DFT results

At the HSE06 (relaxed in HSE06) + transition-state theory with r2SCAN prefactors level, V_O in low-density a-InGaZnO$_4$ (4.75 g/cm³) (per-site values, averaged) (remark: a learned potential made the glass; not checked against measurements) shows a log₁₀ Γ$_v$ (Γ$_v$ in s⁻¹), minimum-barrier vacancy hop, charge +2, T = 100 °C of 3.4, a log₁₀ Γ$_v$ (Γ$_v$ in s⁻¹), minimum-barrier vacancy hop, charge +2, T = 250 °C of 6.1 and a log₁₀ Γ$_v$ (Γ$_v$ in s⁻¹), minimum-barrier vacancy hop, charge +2, T = 400 °C of 7.7.